PBEsol run on a 3-atom Ag cluster on monolayer MoS2, unreacted with the surface (remark: the same calculation in r2SCAN+rVV10 missed its lab check) finished: energy of the heaped or upright form less the flat-lying form = -0.34 eV
PBE0-D3(BJ)//ωB97X-D3(BJ) run on the gas-phase dissociative electron attachment e⁻ + AlMe2(StBu) → AlMe(StBu)⁻ + CH3 (remark: not checked against measurements) finished: thermochemical threshold E_th(0 K) = 2.02 eV
r²SCAN+rVV10 run on TiO2 in non-crystalline form, one He atom, lowest-energy interstitial site of one cell, centre 2.49 Å from the nearest pristine host atom, shortest contact with the host He···O 2.52 Å, static configuration (remark: a learned potential made the glass) finished: helium partial charge from Bader analysis = -0.02 e, max. glass-atom displacement = 0.06 angstrom, glass deformation energy E_def = 0.01 eV
rev-vdW-DF2 run on reaction Ru(C6H6)(tmm)(g) + 10/3 HCHO(g) → Ru(s) + 5 C2H2(g) + 10/3 CO(g) + 13/3 H2(g), tmm: trimethylenemethane (remark: this method missed its lab check, putting depositions too far uphill) finished: ΔE_rxn (electronic) = 11.65 eV, ΔG_rxn (200 °C, each gas at 1 bar) = 4.53 eV, ΔG_rxn (300 °C, each gas at 1 bar) = 3.30 eV, ΔG_rxn (400 °C, each gas at 1 bar) = 2.05 eV
HSE06-D3//r²SCAN+rVV10 run on pyridine adsorbed on α-quartz SiO2(0001) with 9.7 geminal silanols per nm², coverage 0.70 per nm², intact (remark: the same calculation in r2SCAN+rVV10 missed its lab check) finished: adsorption energy E_ads (negative = exothermic) = -0.69 eV
r²SCAN + Boltzmann transport with a constant mean free path run on Li2RhGa intermetallic [F-43m, No. 216], structure optimized with r2SCAN (remark: not checked against measurements) finished: orbital magnetoresistance with the field perpendicular to the current (three-axis average, field × mean free path = 100 T nm) = 0.59 %, orbital magnetoresistance with the field perpendicular to the current (three-axis average, field × mean free path = 1000 T nm) = 20 %, longitudinal orbital magnetoresistance Δρ/ρ at Bℓ = 100 T nm, averaged over three axes = 0.22 %, longitudinal orbital magnetoresistance Δρ/ρ at Bℓ = 1000 T nm, averaged over three axes = 5.4 %
r²SCAN+rVV10 run on ZrO2:Sc,Mo (6.25 and 3.12 cat%, respectively) in the monoclinic P21/c phase, fully relaxed, single Zr29Sc2MoO64 SQS finished: density (ρ) = 5.745 g/cm3, effective polar phonon wavenumber = 346 cm⁻¹
r²SCAN run on InGaZnO4 (indium gallium zinc oxide) [P2/m, No. 10], In interstitial (In_i), Ga and Zn ordered in rows, charge +3, on the In site with 6 O at 2.17 to 2.23 Å, atom: Zn with 4 O at 1.92 to 2.03 Å, 1 Zn at 2.36 Å and 1 In at 2.90 Å, part of the defect finished: QTAIM atomic charge of Zn in the ground state = 1.23 e, shift in the QTAIM atomic charge of Zn from its value in the defect-free crystal = -0.10 e